Calculated properties

We ran OFR2 on Mg7 Sn1 (P-6m2, No. 187) and found that its volume is 22 Å^3/atom.
We ran SevenNet-0 (machine-learned potential) on As7 In8 Sb1 (P-4m2, No. 115) and found that its volume is 30 Å^3/atom.
We ran PBEsol on Cd1 Pb4 Se5 (I4/mmm, No. 139) and found that its volume is 27 Å^3/atom.
We ran HSE06 on Cs1 H4 Pt1 Rb1 (I-4m2, No. 119) (+1% axial strain in the [100] direction) and found that its volume is 23 Å^3/atom.